We ran r2SCAN+U on orthorhombic Cr2SnTeO8 (Cmmm, #65) (at T = 300 K) and found that its median free path (heat carriers) is 100 nm, its median speed (heat carriers) is 4.1 km/s and its median lifetime (heat carriers) is 21 ps.